Simulation summary

BaHfN2 in P4/nmm, temperature: 1200, phases: crystal by r²SCAN+rVV10 → volume of the crystal at 1200 K, by ab initio dynamics 18.27 Å³ per atom
Sc2S3 in P-1, temperature: 1200, phases: crystal by r2SCAN meta-GGA → volume of the crystal at 1200 K, by ab initio dynamics 22.27 Å³ per atom